Simulation summary

Calculations on orthorhombic B2FeY in #62 with r²SCAN yield an Y 4d projected DOS at the Fermi level (states/eV per Y atom) of 0.20, a Fe 3d projected DOS at the Fermi level (states/eV per Fe atom) of 0.63 and a B 2p projected DOS at the Fermi level (states/eV per B atom) of 0.099.